1. CuLa₂LiO₂S₂ (P4̄m2): HSE06 theoretical bandgap 3.36 eV
2. Ga₃BP₄ (R3m): r²SCAN0 theoretical bandgap 2.46 eV
3. Cu₄Sc₄O₄SSe₃ (P4mm): HSE06 theoretical bandgap 2.43 eV
4. barium ruthenium zinc nitride Ba₂RuZnN (P4/mmm): HISS+SOC theoretical bandgap 0.00 eV